| formula | case | theory | remark | result |
|---|---|---|---|---|
| (111)-oriented SrTiO$_{3}$/SrHfO$_{3}$ perovskite superlattice | period: 1 + 1 cation planes, stress: zero, space group: P21/c | r2SCAN+rVV10 | not checked against measurements | share of O in the valence band edge 0.96; share of Ti in the conduction band edge 0.75; share of Hf in the conduction band edge 0.16; share of O in the conduction band edge 0.05 |
| lanthanum- and fluorine-doped TiO$_{2}$ anatase (1 La in place of titanium and 1 F in place of oxygen in 16 formula units) | lowest-energy configuration found, zero stress, space group Pm | r2SCAN+rVV10 | not checked against measurements | share of O in the valence band edge 0.93; share of Ti in the valence band edge 0.05; share of Ti in the conduction band edge 0.98 |
| perovskite modification of NdInO$_{3}$ | stress-free Pnma structure | r2SCAN+rVV10 | not checked against measurements; 4f levels left out | share of O in the valence band edge 0.83; share of In in the valence band edge 0.16; share of In in the conduction band edge 0.56; share of O in the conduction band edge 0.36; share of Nd in the conduction band edge 0.07 |
| rutile TiO2 with 1 Zr for Ti in 8 formula units | (110) film at -2% biaxial strain, space group Imm2 | r2SCAN+rVV10 | not checked against measurements; for one orientation of the dopants | share of O in the valence band edge 0.97; share of Ti in the conduction band edge 0.92; share of O in the conduction band edge 0.07 |